First-principles data

- amorphous In-Ga-Zn oxide (In:Ga:Zn = 3:1:1), metal atom (of those within 4 Å) whose 1s level changes most at interstitial H (charge +1): r2SCAN ΔSCF (remark: not checked against measurements; a learned potential made the glass) 1σ width of the Ga 2p core-level shift (CLS) distribution for the 4 sites where that species is Ga 0.14 eV
- amorphous In-Ga-Zn oxide (In:Ga:Zn = 2:1:1), metal atom (of those within 4 Å) whose 1s level changes most at interstitial H (charge +1): r2SCAN ΔSCF (remark: not checked against measurements; a learned potential made the glass; some sites include a lasting rearrangement of the glass) 1σ width of the Ga 2p core-level shift (CLS) distribution for the 7 sites where that species is Ga 0.29 eV, 1σ width of the In 3d core-level shift (CLS) distribution for the 19 sites where that species is In 0.29 eV